r2SCAN+rVV10 predicts that an isolated slab with 10 metal-atom layers built from bulk ferroelectric Pca21 Hf₀.₅Zr₀.₅O₂ in the (101) orientation (c-axis polarization, alternating hafnium and zirconium planes, uncovered surfaces) (remark: this method missed its lab check) has a change from the bulk in the spacing between cation layers 7 and 8 (counted from the polarization's positive face) of 3.0 %, a change from the bulk in the spacing between cation layers 8 and 9 (counted from the polarization's positive face) of 6.4 % and a change from the bulk in the spacing between cation layers 9 and 10 (counted from the polarization's positive face) of -11.7 %.
r2SCAN+rVV10 gives an isolated slab with 8 metal-atom layers built from bulk ferroelectric Pca21 HfO₂ in the (011) orientation (polarization along c, HF adsorbed on both sides, 1 per side per 37 Å² surface cell) (remark: not checked against measurements; it may have no barrier to the lower form; only metastable) a change from the bulk in the spacing between cation layers 7 and 8 (counted from the polarization's positive face) of -11.0 %.